Formula; Space group; Case; Method; Remark; Result
Ga₄TeSeS₂; P3m1, No. 156; -; r2SCAN+D3(BJ); -; calculated band gap 0.62 eV
AgGaSSe; Pm, No. 6; -2.25% biaxial strain in the (010) plane, other dimensions held; PBE+D3(BJ); doubtful; "mean distance to the nearest neighbour 2.500 Å; longest distance from Ag to its first shell of neighbours 2.683 Å"